crystal, space group, theory, result
Sn3S, Pmm2, r²SCAN+rVV10, nearest neighbours (Sn–S) 2.67 Å; nearest neighbours (Sn–Sn) 2.96 Å
KSn2P2, R-3m, r²SCAN+rVV10, nearest neighbours (Sn–P) 2.60 Å; nearest neighbours (K–P) 3.26 Å
Rb2PbHBr5, Cmc21, r²SCAN+rVV10, nearest neighbours (H–Br) 1.45 Å; nearest neighbours (Pb–Br) 2.95 Å; nearest neighbours (Rb–Br) 3.31 Å
Ca2Rh3, Cmce, r2SCAN, nearest neighbours (Rh–Rh) 2.52 Å; nearest neighbours (Ca–Rh) 3.04 Å
SrCPH6I3, Pm, r2SCAN, nearest neighbours (C–H) 1.09 Å; nearest neighbours (P–H) 1.40 Å; nearest neighbours (H–I) 2.88 Å; nearest neighbours (Sr–I) 3.24 Å
Bi3AsO7, P-1, r2SCAN, nearest neighbours (As–O) 1.80 Å; nearest neighbours (Bi–O) 2.10 Å
Ag5AuGa2, Immm, r2SCAN, nearest neighbours (Ag–Ga) 2.65 Å; nearest neighbours (Au–Ga) 2.87 Å
RbCuCrTeSeS, P21/m, r2SCAN, nearest neighbours (Cr–S) 2.37 Å; nearest neighbours (Cu–Se) 2.37 Å; nearest neighbours (Cu–Te) 2.60 Å; nearest neighbours (Rb–S) 3.28 Å
Sr2Pd2GaAl, Ibam, r2SCAN, nearest neighbours (Pd–Al) 2.54 Å; nearest neighbours (Pd–Ga) 2.59 Å; nearest neighbours (Sr–Ga) 3.31 Å
SiO2, I4/mmm, r2SCAN, nearest neighbours (Si–O) 1.61 Å
Ba2Cu3AgSb4, P-4m2, r²SCAN+rVV10, nearest neighbours (Cu–Sb) 2.62 Å; nearest neighbours (Ag–Sb) 2.78 Å; nearest neighbours (Ba–Cu) 3.54 Å
AgCu2NiCl6, P-1, r²SCAN+U, nearest neighbours (Cu–Cl) 2.21 Å; nearest neighbours (Ni–Cl) 2.40 Å; nearest neighbours (Ag–Cl) 2.67 Å
Mg2ZnWN4, I-42m, r2SCAN, nearest neighbours (W–N) 1.87 Å; nearest neighbours (Mg–N) 2.07 Å; nearest neighbours (Zn–N) 2.07 Å
BaAu8Bi3, P3m1, r2SCAN, nearest neighbours (Au–Au) 2.84 Å; nearest neighbours (Au–Bi) 3.11 Å; nearest neighbours (Ba–Au) 3.36 Å
BaAg2SbSe4, I222, r²SCAN+rVV10, nearest neighbours (Ag–Se) 2.57 Å; nearest neighbours (Sb–Se) 2.64 Å; nearest neighbours (Ba–Se) 3.40 Å
K2BaSbF, P4/mmm, r²SCAN+rVV10, nearest neighbours (K–F) 2.59 Å; nearest neighbours (Ba–F) 2.78 Å; nearest neighbours (Ba–Sb) 3.66 Å
CsPaWO6, Imma, r2SCAN, nearest neighbours (W–O) 1.91 Å; nearest neighbours (Pa–O) 2.15 Å; nearest neighbours (Cs–O) 3.37 Å
Nd2CuO4, Cmce, r²SCAN+U, nearest neighbours (Cu–O) 1.91 Å; nearest neighbours (Nd–O) 2.29 Å
Cs3As2F9, P-3m1, r2SCAN, nearest neighbours (As–F) 1.85 Å; nearest neighbours (Cs–F) 3.15 Å
CrCoP, P-62m, r2SCAN, nearest neighbours (Co–P) 2.21 Å; nearest neighbours (Cr–P) 2.40 Å
Sr4Zn, I4/mmm, r2SCAN, nearest neighbours (Sr–Zn) 3.40 Å; nearest neighbours (Sr–Sr) 3.71 Å
MgIr2Ga2, P4/mbm, r2SCAN, nearest neighbours (Ir–Ga) 2.52 Å; nearest neighbours (Mg–Ga) 2.82 Å
Rb2Au2TiS4, P42/mcm, r²SCAN+rVV10, nearest neighbours (Ti–S) 2.30 Å; nearest neighbours (Au–S) 2.51 Å; nearest neighbours (Rb–S) 3.44 Å
Zr2InS, R3m, r2SCAN, nearest neighbours (Zr–S) 2.52 Å; nearest neighbours (Zr–In) 3.10 Å
Rb2NpCl6, Fm-3m, r²SCAN+rVV10, nearest neighbours (Np–Cl) 2.59 Å; nearest neighbours (Rb–Cl) 3.63 Å
LiCaBi, Pnma, r²SCAN+rVV10, nearest neighbours (Li–Bi) 2.83 Å; nearest neighbours (Ca–Bi) 3.24 Å
TaWIr6, P-6m2, r2SCAN, nearest neighbours (Ir–Ir) 2.71 Å; nearest neighbours (W–Ir) 2.72 Å; nearest neighbours (Ta–Ir) 2.74 Å
Cs2La2HfSe6, C2/m, r²SCAN+rVV10, nearest neighbours (Hf–Se) 2.70 Å; nearest neighbours (La–Se) 3.00 Å; nearest neighbours (Cs–Se) 3.57 Å
C10H17N3O5S, P21, r²SCAN+rVV10, nearest neighbours (H–O) 0.97 Å; nearest neighbours (H–N) 1.01 Å; nearest neighbours (C–H) 1.08 Å; nearest neighbours (C–N) 1.30 Å; nearest neighbours (C–O) 1.34 Å; nearest neighbours (C–C) 1.38 Å
Ce3Pt3InSn2, Amm2, r2SCAN, nearest neighbours (Pt–Sn) 2.80 Å; nearest neighbours (Pt–In) 2.84 Å; nearest neighbours (Ce–Pt) 3.08 Å
Rh2Cu, P-3m1, r2SCAN, nearest neighbours (Rh–Cu) 2.62 Å
K2Tb2ZrS6, C2/m, r²SCAN+rVV10, nearest neighbours (Zr–S) 2.59 Å; nearest neighbours (Tb–S) 2.74 Å; nearest neighbours (K–S) 3.15 Å